Computed values

Ca2BeN2 (010) surface (Ibam, orthorhombic) by r²SCAN => ionization energy 2.4 eV
NaBa12Ag6 (Im-3, cubic) by r²SCAN => average volume per atom 47 A^3/atom
beta-Nb2N by r²SCAN => total magnetic moment per atom 0.0 μ_B/atom
LaCu16Zn8Ge7S31Cl (Cm, monoclinic) by B3LYP => average volume per atom 20 A^3/atom
Ru5ZnAl7 (Cmmm, orthorhombic) by r²SCAN => root mean square Fermi velocity 4.90 10⁵ m/s, Drude plasma frequency for E ∥ a 4.37 eV, ħω_p,b 2.18 eV, intraband plasma frequency for c-axis polarisation 4.34 eV
CaCu2O4 (P4/mnc, tetragonal) by r²SCAN => total magnetic moment per atom 0.0 μ_B/atom
Rb6Cu3Mn2TaSe4S8 (Fddd) by r²SCAN => ΔH_f -1.0 eV atom⁻¹
LiLu2CuSe4 (101) surface (Pm, monoclinic) by r2SCAN+rVV10 => E_surf 0.6 J/m2